In₂CuVS₄ (#38) by LDA => calculated band gap 0.0 eV
Ti2Ag (Cmmm) by PBEsol => calculated band gap 0.0 eV